Relaxed structures from a DFT study of these cases:
- W on Ga's site with added F near the interface of amorphous HfO2 on amorphous InGaZnO4
- W on Ga's site near the interface of amorphous HfO2 on amorphous InGaZnO4

They can include metastable forms and reference structures, such as a clean host or a free molecule. Learned potentials proposed many of the starting structures, and made any amorphous part.

A periodic cell (Ga19Hf40In20O160WZn20, charge +3), relaxed in r2SCAN:
260
Lattice="11 0 0 0 11 0 0 0 26.3517" pbc="T T T"
O 7.915 1.09 0.048
O 6.109 8.397 0.086
In 1.824 9.38 0.291
O 5.308 0.047 0.371
O 4.395 5.475 0.604
Ga 0.916 4.477 0.753
O 10.411 5.65 0.819
O 3.502 8.247 0.757
Zn 5.502 1.96 0.914
In 9.551 2.261 0.883
O 0.324 8.035 1.189
O 7.621 9.836 1.547
Zn 7.03 7.504 1.559
Zn 3.552 4.037 1.703
O 7.267 5.458 1.663
In 1.965 1.226 1.754
In 4.995 9.638 1.845
In 9.742 9.678 1.852
O 0.814 10.441 1.853
O 3.822 2.2 1.99
O 0.854 2.987 1.994
O 1.879 5.582 2.039
Zn 7.398 0.633 2.171
Ga 9.089 5.563 2.179
O 8.844 7.501 2.202
O 6.787 2.465 2.323
In 3.754 6.662 2.325
O 9.355 0.905 2.626
O 9.311 3.728 2.628
Ga 0.722 6.958 2.63
O 3.314 10.686 2.583
O 5.474 7.822 2.798
Zn 6.347 4.24 2.881
O 4.551 4.659 3.297
O 5.876 10.978 3.423
O 1.868 8.129 3.484
Ga 1.827 10.015 3.51
Zn 4.327 1.188 3.634
O 10.466 6.025 3.634
In 0.184 3.883 3.778
Zn 8.282 2.51 3.917
O 10.136 9.369 3.92
O 1.261 0.814 4.093
In 9.029 7.645 4.413
O 7.579 5.997 4.535
O 3.705 6.671 4.545
In 10.229 0.365 4.616
In 5.775 7.237 4.831
Ga 6.856 10.437 4.864
O 7.267 8.7 5.015
O 10.123 2.602 5.108
O 6.818 3.175 5.089
O 1.626 4.357 5.128
In 3.687 4.471 5.213
O 2.809 9.913 5.157
O 8.191 0.709 5.269
O 3.812 2.137 5.341
Ga 2.784 8.079 5.293
Ga 7.117 4.789 5.851
In 2.126 0.766 6.074
Zn 5.536 2.095 6.191
O 5.447 5.476 6.194
O 5.879 0.085 6.312
O 9.69 7.378 6.443
O 1.62 7.503 6.549
O 4.569 8.249 6.469
O 0.182 10.649 6.451
Zn 1.296 5.623 6.622
Ga 10.509 3.071 6.845
Zn 0.291 8.748 7.027
Ga 7.857 0.936 7.147
O 10.6 4.858 7.142
Ga 4.722 9.927 7.199
O 8.064 4.838 7.42
O 3.075 5.062 7.368
O 0.928 2.019 7.533
Zn 4.416 6.611 7.471
O 8.657 10.358 7.691
O 3.198 10.862 7.701
O 6.581 2.137 7.924
O 9.232 2.149 7.901
W 9.306 6.291 7.886
In 10.456 0.338 8.352
O 7.875 7.29 8.496
O 10.81 7.024 8.688
O 5.572 9.94 8.809
O 0.732 9.586 8.919
In 7.981 3.575 9.169
Ga 3.431 4.715 9.154
In 7.592 9.292 9.169
Ga 2.463 10.201 9.246
Zn 5.862 0.96 9.28
Zn 1.66 2.4 9.25
O 4.439 6.335 9.384
O 3.516 2.962 9.533
O 9.35 5.289 9.619
O 7.512 0.203 9.996
O 3.434 8.9 10.132
O 2.067 0.674 10.262
O 2.141 5.508 10.297
O 10.23 0.12 10.435
O 6.458 4.435 10.422
Ga 10.673 6.511 10.49
In 6.172 6.45 10.674
Ga 2.988 7.162 10.707
O 9.553 8.128 10.734
Ga 10.981 9.364 10.674
O 4.888 0.62 10.85
O 6.455 8.514 10.843
Ga 4.982 9.752 10.878
O 0.801 2.955 10.956
O 8.489 2.786 11.069
O 1.168 7.784 11.14
In 3.451 1.891 11.459
In 8.46 0.706 11.682
Zn 0.697 0.877 11.694
Ga 1.611 4.435 11.788
Zn 6.738 3.263 12.01
O 10.922 5.409 11.951
O 4.378 6.652 12.029
In 10.001 3.47 12.282
O 3.326 3.843 12.263
O 0.436 9.887 12.464
In 8.663 8.176 12.607
O 4.473 9.602 12.695
O 7.046 6.961 12.848
O 6.87 1.543 12.932
O 10.305 1.483 13.008
O 8.462 10.112 13.041
O 2.309 1.145 13.128
Ga 4.316 5.105 13.097
Ga 1.067 8.223 13.07
Zn 5.413 8.056 13.257
O 5.999 4.343 13.441
O 1.982 6.541 13.457
O 0.851 3.818 13.608
O 10.384 7.53 13.64
Zn 3.247 10.45 13.88
Zn 10.095 10.624 13.892
O 9.219 4.63 13.95
Zn 7.515 5.584 14.048
Hf 0.107 5.706 14.244
Hf 1.058 2.005 14.557
O 1.931 8.785 14.668
Hf 6.756 1.116 14.851
O 4.112 5.3 14.923
O 4.897 7.926 15.12
Hf 3.016 7.071 15.283
O 0.281 0.124 15.369
O 8.386 0.168 15.488
O 4.983 2.064 15.537
O 10.273 2.557 15.625
O 7.444 2.871 15.579
Hf 5.604 3.993 15.641
O 5.684 10.609 15.744
O 2.938 10.907 15.707
O 1.532 5.777 15.82
O 2.11 2.708 16
O 7.138 5.414 15.957
O 10.033 5.903 15.996
Hf 9.011 4.144 16.186
Hf 9.725 0.91 16.634
Hf 5.91 8.792 16.647
Hf 1.409 9.771 16.643
O 7.746 8.249 16.724
Hf 4.337 0.647 17.014
O 2.623 8.033 17.088
O 10.882 8.217 17.113
O 5.312 4.308 17.543
Hf 0.482 6.32 17.45
O 10.956 4.156 17.558
Hf 1.87 3.373 17.815
O 5.247 7.345 17.93
O 10.648 10.57 17.855
O 8.342 4.472 18.036
O 5.958 1.408 18.125
Hf 9.128 8.734 18.145
O 2.522 10.569 18.144
Hf 6.792 5.943 18.179
O 5.05 9.942 18.236
O 9.324 1.942 18.303
O 3.507 2.182 18.336
O 2.136 5.292 18.551
O 8.138 10.46 18.59
O 1.008 2.04 18.976
Hf 3.626 8.496 19.002
O 8.171 7.161 19.108
Hf 5.296 3.136 19.227
Hf 9.919 3.739 19.299
O 10.614 6.068 19.307
Hf 9.816 0.439 19.689
O 1.711 7.854 19.665
Hf 6.503 0.331 19.83
Hf 2.587 0.83 19.839
O 6 5.18 19.821
O 10.015 8.857 20.029
O 6.946 2.452 20.243
O 4.641 1.278 20.432
Hf 1.445 5.856 20.407
O 8.741 4.776 20.547
O 3.131 9.911 20.536
O 0.637 0.083 20.641
O 4.356 7.569 20.617
O 0.528 4.103 20.737
O 9.796 2.217 20.775
O 4.157 3.835 20.769
Hf 9.293 6.709 20.905
O 8.259 0.188 20.974
Hf 0.8 9.084 21.104
O 6.075 9.947 21.411
O 2.332 2.012 21.502
Hf 4.752 5.712 21.582
Hf 7.618 3.616 21.77
O 0.217 7.026 21.758
Hf 0.449 2.372 21.923
O 7.942 7.836 21.863
O 2.621 5.977 22.011
Hf 4.268 9.238 22.238
Hf 4.211 2.364 22.332
O 6.57 5.243 22.355
Hf 8.002 9.782 22.426
O 2.172 8.697 22.6
O 10.153 9.545 22.623
O 4.063 0.234 22.836
O 6.242 2.469 22.878
O 9.01 5.682 22.866
O 5.135 7.436 23.103
O 4.23 4.333 23.168
O 8.817 2.967 23.263
O 0.635 0.909 23.472
O 0.519 3.524 23.549
Hf 1.623 6.983 23.498
Hf 7.309 6.763 23.596
O 8.604 0.154 24.019
O 7.333 8.801 24.129
O 3.371 2.218 24.328
Hf 9.763 4.514 24.389
Hf 10.479 10.479 24.419
O 6.196 0.343 24.496
O 4.019 9.292 24.527
Hf 7.414 2.01 24.552
O 0.152 6.117 24.62
O 3.027 6.332 24.77
Hf 4.197 0.283 24.85
O 5.893 5.876 24.946
O 0.698 8.698 24.941
Hf 1.256 2.135 25.012
Hf 4.11 4.335 25.119
O 8.555 6.399 25.265
Hf 4.618 7.494 25.312
O 8.344 3.625 25.643
O 5.694 3.087 25.675
Hf 7.296 10.082 25.802
O 10.854 0.897 25.946
O 10.854 3.418 25.932
Hf 10.218 7.356 25.928
O 2.43 0.434 26.042
O 9.367 9.332 25.961
O 2.383 3.729 26.146
Zn 6.924 4.829 26.236

A periodic cell (Ga19Hf40In20O160WZn20, charge +2, net moment 1 μB), relaxed in r2SCAN:
260
Lattice="11 0 0 0 11 0 0 0 26.3517" pbc="T T T"
O 7.916 1.077 0.031
O 6.113 8.383 0.079
In 1.829 9.367 0.292
O 5.305 0.032 0.36
O 4.391 5.461 0.592
Ga 0.91 4.468 0.752
O 10.399 5.63 0.806
O 3.507 8.23 0.751
Zn 5.498 1.947 0.913
In 9.532 2.259 0.887
O 0.339 8.014 1.18
O 7.614 9.837 1.541
Zn 7.03 7.487 1.557
Zn 3.546 4.026 1.707
O 7.26 5.443 1.68
In 1.955 1.215 1.763
In 5 9.63 1.845
In 9.738 9.677 1.849
O 0.811 10.425 1.841
O 3.82 2.185 1.979
O 0.865 2.987 1.995
O 1.881 5.575 2.028
Zn 7.4 0.629 2.182
Ga 9.086 5.554 2.18
O 8.854 7.499 2.171
O 6.814 2.466 2.275
In 3.763 6.648 2.331
O 9.361 0.892 2.618
O 9.322 3.72 2.626
Ga 0.732 6.951 2.632
O 3.309 10.667 2.57
O 5.481 7.816 2.791
Zn 6.356 4.21 2.928
O 4.548 4.658 3.286
O 5.873 10.979 3.415
O 1.875 8.119 3.483
Ga 1.822 10.003 3.51
Zn 4.31 1.17 3.634
O 10.464 6.023 3.622
In 0.195 3.881 3.783
Zn 8.307 2.505 3.926
O 10.148 9.362 3.91
O 1.261 0.806 4.075
In 9.042 7.643 4.409
O 7.595 6.007 4.523
O 3.719 6.675 4.542
In 10.233 0.356 4.627
In 5.788 7.246 4.832
Ga 6.856 10.445 4.861
O 6.804 3.208 5.027
O 7.282 8.71 4.993
O 10.131 2.603 5.112
O 1.638 4.379 5.118
O 2.814 9.913 5.148
In 3.7 4.472 5.218
O 8.189 0.725 5.256
O 3.808 2.135 5.322
Ga 2.798 8.08 5.3
Ga 7.132 4.797 5.841
In 2.13 0.769 6.072
Zn 5.532 2.106 6.177
O 5.467 5.49 6.191
O 5.875 0.086 6.3
O 9.706 7.372 6.434
O 0.194 10.643 6.448
O 4.579 8.255 6.466
Zn 1.312 5.623 6.636
O 1.636 7.504 6.556
Ga 10.512 3.076 6.855
Zn 0.303 8.742 7.048
Ga 7.86 0.941 7.15
O 10.619 4.861 7.154
Ga 4.73 9.932 7.202
O 8.084 4.835 7.404
O 3.097 5.063 7.368
O 0.933 2.022 7.535
Zn 4.436 6.616 7.475
O 8.669 10.355 7.669
O 3.204 10.864 7.7
O 6.572 2.15 7.891
O 9.231 2.154 7.904
W 9.307 6.297 7.883
In 10.459 0.345 8.352
O 7.878 7.306 8.471
O 10.814 7.037 8.684
O 5.58 9.949 8.812
O 0.744 9.601 8.927
Zn 1.674 2.409 9.25
In 7.965 3.576 9.172
Ga 3.451 4.72 9.157
In 7.603 9.31 9.164
Zn 5.859 0.98 9.269
Ga 2.476 10.215 9.252
O 4.441 6.355 9.39
O 3.529 2.967 9.54
O 9.342 5.309 9.62
O 7.542 0.253 9.945
O 3.442 8.914 10.146
O 2.09 0.688 10.274
O 2.15 5.512 10.294
O 10.238 0.132 10.445
O 6.433 4.427 10.421
Ga 10.665 6.526 10.488
In 6.186 6.461 10.676
Ga 2.995 7.17 10.702
O 9.558 8.148 10.732
Ga 10.992 9.376 10.678
O 4.918 0.627 10.861
O 6.483 8.544 10.862
Ga 4.992 9.761 10.89
O 0.8 2.966 10.959
O 8.489 2.799 11.086
O 1.17 7.788 11.142
In 3.479 1.902 11.468
In 8.451 0.716 11.667
Zn 0.704 0.904 11.681
Ga 1.614 4.447 11.782
Zn 6.713 3.254 12
O 10.923 5.422 11.952
O 4.377 6.666 12.037
In 10.001 3.484 12.281
O 3.322 3.852 12.277
O 0.467 9.901 12.466
In 8.643 8.196 12.594
O 4.47 9.616 12.71
O 6.869 1.539 12.939
O 7.032 6.983 12.882
O 10.337 1.502 13.025
O 8.482 10.138 13.043
O 2.321 1.16 13.143
Ga 4.326 5.114 13.093
Ga 1.066 8.227 13.069
Zn 5.402 8.067 13.269
O 6.002 4.341 13.451
O 1.977 6.552 13.468
O 0.851 3.84 13.616
O 10.376 7.544 13.635
Zn 3.239 10.466 13.88
Zn 10.13 10.631 13.869
O 9.22 4.641 13.962
Zn 7.516 5.59 14.047
Hf 0.099 5.723 14.245
Hf 1.052 2.025 14.541
O 1.908 8.781 14.688
Hf 6.761 1.118 14.856
O 4.112 5.305 14.925
O 4.88 7.936 15.137
Hf 3.007 7.068 15.285
O 0.288 0.133 15.376
O 8.382 0.169 15.51
O 4.983 2.064 15.542
O 10.269 2.569 15.629
O 7.443 2.877 15.581
Hf 5.603 3.997 15.637
O 2.951 10.88 15.721
O 1.528 5.769 15.826
O 5.692 10.614 15.755
O 2.109 2.695 16.006
O 7.131 5.419 15.964
O 10.032 5.914 16.007
Hf 9.01 4.153 16.183
Hf 9.733 0.917 16.628
Hf 1.401 9.764 16.641
O 7.734 8.237 16.737
Hf 5.901 8.796 16.654
Hf 4.336 0.653 17.011
O 2.602 8.015 17.102
O 10.874 8.219 17.12
O 5.308 4.306 17.544
Hf 0.489 6.327 17.455
O 10.956 4.158 17.563
Hf 1.867 3.37 17.813
O 5.238 7.347 17.939
O 10.628 10.565 17.861
O 8.338 4.47 18.037
O 5.956 1.407 18.133
Hf 9.119 8.732 18.149
Hf 6.787 5.944 18.174
O 5.035 9.943 18.24
O 2.505 10.56 18.152
O 9.318 1.936 18.307
O 3.503 2.179 18.341
O 2.139 5.288 18.558
O 8.118 10.447 18.61
O 1.003 2.037 18.973
Hf 3.614 8.494 19.002
O 8.166 7.154 19.113
Hf 5.293 3.136 19.227
Hf 9.915 3.736 19.297
O 10.612 6.063 19.309
Hf 9.805 0.436 19.691
O 1.701 7.848 19.671
Hf 6.497 0.33 19.837
Hf 2.579 0.824 19.838
O 5.99 5.184 19.818
O 10.007 8.848 20.033
O 6.942 2.454 20.246
O 4.635 1.273 20.436
Hf 1.441 5.851 20.411
O 8.734 4.771 20.543
O 3.122 9.907 20.54
O 0.627 0.079 20.639
O 4.346 7.568 20.62
O 0.522 4.099 20.74
O 9.789 2.216 20.778
O 4.151 3.83 20.768
Hf 9.289 6.7 20.904
O 8.252 0.19 20.984
Hf 0.791 9.081 21.108
O 6.071 9.938 21.413
O 2.325 2.008 21.502
Hf 4.748 5.708 21.581
Hf 7.622 3.611 21.776
O 0.211 7.018 21.763
Hf 0.442 2.369 21.928
O 7.94 7.825 21.865
O 2.617 5.973 22.013
Hf 4.263 9.228 22.239
Hf 4.207 2.357 22.33
O 6.565 5.234 22.353
Hf 8 9.773 22.425
O 2.166 8.692 22.601
O 10.153 9.535 22.621
O 4.057 0.225 22.834
O 6.238 2.463 22.873
O 9.002 5.662 22.863
O 5.134 7.424 23.101
O 4.226 4.326 23.165
O 8.815 2.956 23.273
O 0.629 0.902 23.469
Hf 1.615 6.979 23.502
O 0.513 3.519 23.552
Hf 7.305 6.752 23.598
O 8.602 0.141 24.013
O 7.33 8.791 24.125
O 3.367 2.21 24.323
Hf 9.753 4.511 24.403
Hf 10.476 10.471 24.422
O 6.192 0.334 24.487
O 4.019 9.281 24.524
Hf 7.407 2.004 24.554
O 0.145 6.11 24.622
Hf 4.192 0.273 24.849
O 3.022 6.324 24.764
O 5.893 5.864 24.947
O 0.696 8.688 24.939
Hf 1.248 2.123 25.015
Hf 4.1 4.322 25.116
O 8.554 6.391 25.258
Hf 4.617 7.48 25.317
O 8.328 3.623 25.647
O 5.685 3.072 25.666
Hf 7.291 10.075 25.798
O 10.847 0.883 25.942
O 10.843 3.401 25.933
Hf 10.213 7.35 25.936
O 2.425 0.426 26.035
O 9.363 9.323 25.958
O 2.37 3.722 26.133
Zn 6.895 4.808 26.262

A periodic cell (Ga19Hf40In20O160WZn20, charge +3), relaxed in HSE06:
260
Lattice="11 0 0 0 11 0 0 0 26.3517" pbc="T T T"
O 7.874 1.089 0.024
O 6.109 8.397 0.079
In 1.829 9.372 0.31
O 5.315 0.022 0.354
Ga 0.938 4.52 0.739
O 4.409 5.291 0.665
O 3.512 8.236 0.742
In 9.458 2.26 0.84
O 10.431 5.673 0.796
Zn 5.553 1.946 0.899
O 0.305 8.074 1.201
Zn 7.054 7.498 1.541
O 7.651 9.834 1.518
In 2.007 1.207 1.743
O 7.293 5.432 1.673
Zn 3.402 3.943 1.815
In 4.998 9.619 1.826
In 9.755 9.694 1.84
O 0.831 10.461 1.857
O 3.893 2.124 1.972
O 1.901 5.708 1.972
O 1.206 3.129 2.082
Zn 7.41 0.605 2.2
Ga 9.12 5.554 2.159
O 8.855 7.485 2.195
O 6.872 2.477 2.289
In 3.829 6.593 2.264
O 9.367 0.925 2.608
O 9.417 3.711 2.571
Ga 0.723 6.995 2.64
O 3.322 10.645 2.582
Zn 6.301 4.218 2.845
O 5.493 7.805 2.763
O 4.518 4.611 3.323
O 5.898 10.96 3.414
Ga 1.839 10.035 3.535
O 10.472 6.011 3.605
O 1.73 8.185 3.605
Zn 4.33 1.148 3.651
In 0.221 3.897 3.777
Zn 8.322 2.54 3.886
O 10.034 9.404 3.904
O 1.257 0.795 4.118
In 9.007 7.647 4.393
O 7.563 6.02 4.544
O 3.712 6.715 4.476
In 10.225 0.363 4.616
In 5.765 7.248 4.814
Ga 6.864 10.437 4.876
O 7.252 8.698 5.013
O 10.151 2.613 5.093
O 6.856 3.183 5.09
O 1.642 4.406 5.122
In 3.685 4.481 5.231
O 2.87 9.935 5.169
O 8.198 0.711 5.275
O 3.814 2.134 5.346
Ga 2.788 8.09 5.281
Ga 7.11 4.805 5.846
In 2.128 0.755 6.087
Zn 5.554 2.099 6.176
O 5.43 5.477 6.174
O 5.858 0.092 6.287
O 9.734 7.326 6.387
O 4.582 8.239 6.46
O 0.176 10.636 6.454
Zn 1.303 5.642 6.633
O 1.686 7.514 6.592
Ga 10.52 3.071 6.837
Ga 7.88 0.98 7.137
Zn 0.34 8.742 7.052
O 10.616 4.848 7.153
Ga 4.701 9.93 7.164
O 8.068 4.866 7.412
O 3.082 5.056 7.373
O 0.924 2.005 7.526
Zn 4.41 6.614 7.474
O 8.637 10.408 7.729
O 3.183 10.851 7.707
O 6.599 2.136 7.933
O 9.246 2.167 7.901
W 9.329 6.308 7.856
In 10.456 0.332 8.348
O 7.943 7.344 8.421
O 10.814 7.028 8.679
O 5.556 9.94 8.772
O 0.736 9.597 8.935
In 7.551 9.289 9.139
Zn 1.652 2.4 9.246
In 8.005 3.615 9.174
Ga 3.417 4.725 9.159
Zn 5.872 0.938 9.271
Ga 2.47 10.205 9.264
O 4.43 6.33 9.393
O 3.493 2.98 9.547
O 9.351 5.304 9.595
O 7.441 0.116 10.089
O 3.433 8.906 10.153
O 2.051 0.681 10.261
O 2.137 5.514 10.304
O 10.213 0.117 10.425
O 6.489 4.453 10.438
Ga 10.661 6.511 10.484
In 6.126 6.434 10.72
Ga 2.979 7.167 10.715
O 9.56 8.113 10.746
Ga 10.969 9.362 10.674
O 4.843 0.62 10.821
O 6.425 8.476 10.797
Ga 4.994 9.758 10.879
O 0.786 2.958 10.954
O 8.495 2.779 11.062
O 1.166 7.782 11.145
In 3.43 1.891 11.451
In 8.457 0.703 11.688
Zn 0.682 0.875 11.684
Ga 1.6 4.431 11.777
O 10.914 5.403 11.94
Zn 6.748 3.267 12.023
O 4.358 6.641 12.05
In 9.998 3.468 12.278
O 3.311 3.836 12.264
O 0.43 9.881 12.457
In 8.669 8.18 12.605
O 4.503 9.621 12.699
O 6.882 1.545 12.94
O 7.051 6.986 12.859
O 10.31 1.489 13.009
O 8.477 10.108 13.04
O 2.304 1.147 13.124
Ga 4.29 5.092 13.115
Ga 1.053 8.217 13.068
Zn 5.411 8.065 13.27
O 5.985 4.351 13.447
O 1.968 6.539 13.465
O 0.842 3.822 13.601
O 10.375 7.524 13.634
O 9.212 4.628 13.937
Zn 3.25 10.457 13.875
Zn 10.103 10.627 13.891
Zn 7.508 5.592 14.048
Hf 0.101 5.702 14.236
Hf 1.047 2.011 14.547
O 1.919 8.78 14.665
Hf 6.757 1.117 14.857
O 4.101 5.295 14.936
O 4.885 7.919 15.126
Hf 3.003 7.072 15.286
O 0.284 0.132 15.377
O 8.39 0.182 15.495
O 4.99 2.063 15.545
O 10.268 2.561 15.624
O 7.436 2.876 15.579
Hf 5.604 3.994 15.649
O 5.69 10.61 15.747
O 2.946 10.884 15.712
O 1.52 5.785 15.822
O 2.098 2.697 15.997
O 7.136 5.411 15.961
O 10.027 5.894 15.986
Hf 9 4.144 16.182
Hf 9.733 0.914 16.636
Hf 5.901 8.787 16.649
Hf 1.413 9.765 16.643
O 7.745 8.277 16.73
Hf 4.335 0.64 17.015
O 2.63 8.041 17.088
O 10.88 8.207 17.127
Hf 0.459 6.303 17.448
O 10.949 4.152 17.561
O 5.327 4.302 17.555
Hf 1.865 3.368 17.808
O 5.262 7.335 17.937
O 10.628 10.557 17.855
O 8.348 4.466 18.036
O 5.943 1.393 18.145
Hf 9.122 8.737 18.149
O 2.509 10.58 18.143
Hf 6.789 5.924 18.199
O 5.023 9.924 18.211
O 9.33 1.931 18.311
O 3.501 2.184 18.333
O 2.117 5.285 18.549
O 8.13 10.456 18.624
O 1.01 2.048 18.977
Hf 3.624 8.488 19.006
O 8.176 7.153 19.108
Hf 5.286 3.126 19.237
Hf 9.923 3.728 19.304
O 10.617 6.063 19.318
Hf 9.812 0.427 19.696
O 1.714 7.848 19.676
Hf 2.577 0.831 19.838
O 6.008 5.158 19.84
Hf 6.51 0.345 19.853
O 10.008 8.854 20.038
O 6.941 2.451 20.249
O 4.63 1.289 20.436
Hf 1.438 5.856 20.41
O 8.745 4.769 20.546
O 3.142 9.911 20.526
O 0.641 0.069 20.631
O 4.349 7.56 20.619
O 9.81 2.205 20.775
O 4.146 3.842 20.773
O 0.519 4.104 20.753
Hf 9.293 6.703 20.903
O 8.262 0.194 20.993
Hf 0.79 9.073 21.108
O 6.08 9.949 21.411
O 2.319 2.015 21.501
Hf 4.737 5.707 21.597
Hf 7.598 3.641 21.77
O 0.216 7.023 21.76
Hf 0.442 2.375 21.935
O 7.953 7.828 21.878
O 2.611 5.971 22.021
Hf 4.264 9.255 22.225
Hf 4.194 2.373 22.333
O 6.556 5.258 22.372
Hf 8.006 9.777 22.43
O 2.17 8.691 22.594
O 10.155 9.541 22.63
O 4.056 0.246 22.83
O 6.227 2.476 22.86
O 8.999 5.663 22.87
O 5.125 7.447 23.101
O 4.223 4.335 23.178
O 8.784 2.985 23.265
O 0.626 0.916 23.478
Hf 1.636 6.981 23.506
O 0.475 3.511 23.581
Hf 7.318 6.761 23.602
O 8.597 0.14 24.019
O 7.318 8.796 24.124
O 3.361 2.212 24.331
Hf 9.755 4.52 24.403
Hf 10.477 10.481 24.422
O 6.187 0.34 24.475
Hf 7.383 2.015 24.53
O 4.013 9.316 24.495
O 0.157 6.119 24.613
Hf 4.194 0.298 24.843
O 3.043 6.354 24.798
Hf 1.234 2.138 25.029
O 5.89 5.9 24.971
O 0.712 8.704 24.956
Hf 4.1 4.323 25.141
O 8.574 6.402 25.256
Hf 4.634 7.541 25.255
O 5.701 3.061 25.641
O 8.334 3.62 25.643
Hf 7.293 10.085 25.789
O 10.829 0.899 25.944
Hf 10.23 7.37 25.922
O 9.37 9.33 25.942
O 2.421 0.427 26.046
O 10.842 3.402 26.01
O 2.339 3.751 26.071
Zn 6.897 4.812 26.248
